Calculated properties

a Si vacancy near the interface of HfO2 on Si(001), 3.1 Å into the Si from interface 1, the upper (001) face of Si against HfO2
functional: DFT (r2SCAN)
remark: one site in one model; one charge is only metastable; includes a wider rearrangement of the stack; the same calculation in HSE06 missed its lab check
thermodynamic transition level ε(0/-1) relative to the Si valence band maximum: 0.81 eV
thermodynamic transition level ε(0/-2) relative to the Si valence band maximum: 0.79 eV

Cu replacing Si near the interface of SiO₂ on Si(001), z = 3.6 Å into Si, with z = 0 at interface 1
functional: DFT (r2SCAN)
remark: one site in one model; one charge is only metastable
thermodynamic transition level ε(+1/0) relative to the Si valence band maximum: -0.16 eV
thermodynamic transition level ε(-1/-2) relative to the Si valence band maximum: 0.97 eV

Ge on Si's site near the interface of HfO2/SiO2 on Si(001), 1.2 Å into the amorphous SiO2 from interface 2, the first interface of SiO2 with HfO2, at a site bonded to 4 O
functional: TASK
remark: one site in one model; one charge is only metastable; includes a wider rearrangement of the stack; the same calculation in HSE06 missed its lab check
thermodynamic transition level ε(0/-1) relative to the Si valence band maximum: 1.14 eV
thermodynamic transition level ε(-1/-2) relative to the Si valence band maximum: -0.15 eV

Si4O5N2 on Si(001), Si dangling bond (backed by three Si, a model of the Pb1 centre) with Sb in place of the Si near the interface, 1.1 Å into the Si from interface 2
functional: TASK
remark: one site in one model; one charge is only metastable; the same calculation in HSE06 missed its lab check
thermodynamic transition level ε(+2/+1) relative to the Si valence band maximum: -0.17 eV
thermodynamic transition level ε(+2/0) relative to the Si valence band maximum: -0.61 eV
thermodynamic transition level ε(+1/0) relative to the Si valence band maximum: -1.05 eV

an N vacancy with added 2 H near the interface of Si3N4 on Si(001), 2.1 Å into the amorphous Si3N4 from interface 1
functional: HISS
remark: one site in one model; one charge is only metastable; the passivant doesn't stay bonded at the defect; the same calculation in HSE06 missed its lab check
thermodynamic transition level ε(+2/+1) relative to the Si valence band maximum: -0.81 eV

H interstitial near the Al₂O₃–Si(001) interface, 0.2 Å into the amorphous Al2O3 from interface 1, the upper (001) face of Si against Al2O3, bonded to 1 O at charge +1, bonded to 1 Si at charge -1
functional: hybrid DFT (HSE06)
remark: one site in one model; includes a wider rearrangement of the stack; not converged with the cell's size; its depth differs with its charge; this method missed its lab check
thermodynamic transition level ε(+1/-1) relative to the Si valence band maximum: 0.73 eV
(+1/-1) charge transition level below the CBM of Si: 0.39 eV
E(+1/-1) − EV, with EV of amorphous Al₂O₃: 2.94 eV
trap level (+1/-1) below EC of a-Al₂O₃: 2.50 eV